α-cristobalite SiO2(101) slab carrying 4.9 OCH3 per nm² of surface, surface O atom (bonded to C and Si; 0.8 Å below the surface's top heavy atom; one of 4 alike); HSE06 ΔSCF on r2SCAN+rVV10 geometries (remark: its lab check passed, but had no case like this); O 1s BE (vs. E_vac, one-point calibration to experiment) 537.03 eV; O 1s BE shift from the substrate signal 0.23 eV